Computed values

Sc4TeSe5 (space group C2), +3.6% uniaxial strain along [100] by HSE06 (remark: doubtful) -> electron effective mass 1.10 m₀
Ni$_2$SiO$_4$ spinel by mBJ -> electron effective mass 1.58 m₀